wurtzite aluminium nitride, interstitial P (P_{i}), charge state +5, free-carrier scattering neglected, defect concentration 1 × 10²⁰ cm⁻³, directionally averaged by r2SCAN + T-matrix and Boltzmann transport (remark: this method missed its lab check on dopants that give free carriers; the defect's scattering is probably a little low; its structure depends on the supercell's size) -> relative decrease in lattice thermal conductivity κ_L at 300 K 62 %, 1/κ_defective − 1/κ_pristine at 300 K 4.7 m K/kW
unsaturated Ge bond with Ge_2Si back-bonds near the SiO2/Si0.25Ge0.75(001) interface, Si0.25Ge0.75 being strain-free, 0.5 Å into the Si0.25Ge0.75 from interface 2, total charge 0, reaction: Ge• + HCl → Ge-Cl + H by LC-ωPBE (remark: one path at one site in one model; the released atom ends up bonded, not free; an end point may not be fully relaxed; more than one step, with one saddle converged; not checked against measurements) -> TS energy referenced to the separated reactants, neutral dangling bond and gas-phase HCl 1.46 eV
Sn–N bond cleavage in SnF3-NHSn(OH)3 (a cluster model of the oxidized tin nitride surface) by F⁻ in aqueous solution, 1 M etchant, 3 more waters treated explicitly, bond from the metal to the incoming group forms first by ωB97M-V/C-PCM//B3LYP-D4 (remark: this method missed its lab check; the change with temperature is unreliable; a lower path may exist; the metal has fewer neighbors than in many solids, so may react far more easily than its film; the metal may hold too few waters; ωB97M-V's barriers on metals are below measured ones; forms with a further bridge, which can be much lower, were left out) -> common logarithm of the transition-state theory (TST) rate per bond per second in 1 molar etchant at 80 °C -2.7
α-GeTe (space group R3m), interstitial Au, with chemical potentials relative to the elements of 0 eV for Au by r2SCAN+rVV10 with HSE06 band edges (remark: a lower state may be missing; not checked against measurements) -> defect formation energy ΔH_D,q (q = -1, E_F = E_V) 2.03 eV
the aqueous cleavage of the Ge-O bond of GeH(SiH3)2-OH (a cluster model of SiGe) by HCl, 3 further explicit waters, etchant at 1 mol/L, its parts already together, an alternative to the lowest path found, direct path with no adduct by ωB97M-V/SMD//B3LYP-D4 (remark: this method missed its lab check) -> overall free-energy barrier ΔG‡ (25 °C, largest climb from the reactants or any earlier minimum) 29.1 kJ/mol
Mo at the Rh(111)/TaN(0001) coincidence interface with N-terminated WC-type TaN, substituting on the most open Rh site, one solute atom per 1.00 nm², matched at 16:13 surface cells, rotated by 13.9°, TaN strained by 1.5% and 1.5% by DFT (r2SCAN) (remark: not checked against measurements; an idealized interface, with no sites tried inside the TaN) -> E_seg vs. substitutional solute in bulk Rh (E_seg < 0: segregation favored) -0.12 eV
bixbyite diindium trioxide, Be-on-In substitution (Be_{In}), charge +1, spin 1, on the In site with 6 O at a mean 2.19 Å, about C1 symmetry, nucleus: In with 6 O at 2.14 to 2.32 Å, 2.24 Å from the atom with the most spin by DD-PBE0 on HSE06 geometries (remark: a lower, rearranged state exists; the sign means little, as η is near 1) -> NQCC of ¹¹⁵In 179 MHz
Re grain-boundary diffusion in fcc Rh along the Σ5 (310)[001] symmetric tilt boundary by DFT (r2SCAN) (remark: this method missed its lab check; not relaxed in its magnetic state) -> segregation energy relative to the most stable site in bulk Rh (negative = favourable) -0.20 eV